## RaAg [Pm-3m, no. 221]
DFT (r2SCAN) results
ρ_calc: 7.47 g/cm3
decomposition energy (negative if stable): 70 meV/atom
cohesive energy: 2.30 eV/atom
DOS at the Fermi level: 1.03 per eV per atom

## LiMgPdSb [F-43m]
DFT (r2SCAN) results
ρ_calc: 6.27 g/cm3
cohesive energy: 3.09 eV/atom
DOS at the Fermi level: 0.097 per eV per atom

## Li2CuP2 [I-4m2, no. 119]
DFT (r2SCAN) results
ρ_calc: 3.22 g/cm3
decomposition energy (negative if stable): 55 meV/atom
cohesive energy: 3.27 eV/atom
DOS at the Fermi level: 0.19 per eV per atom

## Cs2TlAgCl6 [Fm-3m, no. 225]
r2SCAN+rVV10 results
ρ_calc: 4.52 g/cm3
decomposition energy (negative if stable): -29 meV/atom
cohesive energy: 3.05 eV/atom
DOS at the Fermi level: 0.03 per eV per atom

## ordered Cs0.5Na0.5SbSe2 [P2/c, no. 13]
r2SCAN+rVV10 results
ρ_calc: 4.54 g/cm3
decomposition energy (negative if stable): 30 meV/atom
cohesive energy: 3.06 eV/atom

## PbGe2Se2 [P-3m1]
r2SCAN+rVV10 results
ρ_calc: 6.09 g/cm3
cohesive energy: 3.59 eV/atom
DOS at the Fermi level: 0.045 per eV per atom

## Cs2Ba2SnTe [P2_1/m, no. 11]
DFT (r2SCAN) results
ρ_calc: 4.45 g/cm3
decomposition energy (negative if stable): 52 meV/atom
cohesive energy: 2.78 eV/atom

## lithium metathiogermanate (Li2GeS3) [Cmc2_1, no. 36]
DFT (r2SCAN) results
ρ_calc: 2.48 g/cm3
decomposition energy (negative if stable): -20 meV/atom
cohesive energy: 3.68 eV/atom

## CaCuPH [P-6m2, no. 187]
DFT (r2SCAN) results
ρ_calc: 4.11 g/cm3
cohesive energy: 3.56 eV/atom
DOS at the Fermi level: 0.307 per eV per atom

## ScMo3B4 [Pmm2, no. 25]
DFT (r2SCAN) results
ρ_calc: 7.24 g/cm3
cohesive energy: 6.31 eV/atom
DOS at the Fermi level: 0.252 per eV per atom

## SrAu2O4 [I4_1/a, no. 88]
DFT (r2SCAN) results
ρ_calc: 9.21 g/cm3
decomposition energy (negative if stable): -220 meV/atom
cohesive energy: 4.10 eV/atom

## Li2Th(CN2)3 [P63/mcm]
DFT (r2SCAN) results
ρ_calc: 3.96 g/cm3
cohesive energy: 5.79 eV/atom

## GeSb3Te5I [R3m, no. 160]
r2SCAN+D4 results
ρ_calc: 6.05 g/cm3

## SrCdC4 [Fmmm, no. 69]
DFT (r2SCAN) results
ρ_calc: 4.22 g/cm3
decomposition energy (negative if stable): -18 meV/atom
cohesive energy: 5.71 eV/atom
DOS at the Fermi level: 0.39 per eV per atom

## Cu2CdGeF8 [Cmmm, no. 65]
r2SCAN+D4 results
ρ_calc: 4.95 g/cm3
decomposition energy (negative if stable): 187 meV/atom

## CaPdIn [P-62m]
DFT (r2SCAN) results
ρ_calc: 6.42 g/cm3
decomposition energy (negative if stable): 23 meV/atom
cohesive energy: 3.61 eV/atom
DOS at the Fermi level: 0.59 per eV per atom